Calculations on diphosphorus trisulfide (Pnma) with mTASK yield a calculated bandgap energy of 1.32 eV.

With LDA, we obtain for Pd₄PtAg₄ (I4/mmm) (remark: doubtful: it includes the strain energy of another functional's geometry) a ΔE_mix vs. I4/mmm Pd₅Ag₄ and I4/mmm Pt₅Ag₄ of -7.918 meV per atom.

Calculations on SrIrNiZn (R3m) with PBEsol yield a cell volume per atom of 19.8 Å3/atom.

With PBEsol, we obtain for Ba2TcH7 (Cm) (remark: without LO-TO splitting) a highest optical phonon frequency at Γ of 1939 cm-1.

With r2SCAN, we obtain for Ti₂TaNbC₄ (Pmmm) a heat of formation of -0.93 eV atom⁻¹.

With PET-OMat-S (machine-learned potential), we obtain for MgHgZn2Te4 (Cm) a cell volume per atom of 32.5 Å3/atom.

With r2SCAN, we obtain for Sr4SbBiO (I4mm) (remark: without LO-TO splitting) a highest optical phonon frequency at Γ of 283 cm-1.

Calculations on CaPtPb2O6 (Cmmm) with LDA yield a heat of formation of -1.61 eV atom⁻¹.

With optB88-vdW, we obtain for Zn4O3S (I-42m) a calculated bandgap energy of 0.78 eV.

With r2SCAN+SOC, we obtain for LaZrZn2Sb2 (P-3m1) a heat of formation of -0.50 eV atom⁻¹.

Calculations on Cr2Ta2C3 (C2/m) with r2SCAN+rVV10 yield a DOS within ~0.2 eV of EF of 0.454 states/eV per atom.

With HSE06, we obtain for In2Ga2AlSb5 (I-4m2) a calculated bandgap energy of 0.72 eV.

Calculations on AuCu₄ (I4/m) with r2SCAN yield a heat of formation of -0.02 eV atom⁻¹.

With HSE06, we obtain for Ag₂BiSbSe₄ (P2/m) a calculated lowest direct bandgap of 1.167 eV.

With LDA, we obtain for WCuAl (Imma) (remark: doubtful: it includes the strain energy of another functional's geometry) a heat of formation of -0.11 eV atom⁻¹.

Calculations on VRuPt₂ (P4/mmm) with MS0 (remark: doubtful: it includes the strain energy of another functional's geometry) yield a heat of formation of -0.55 eV atom⁻¹.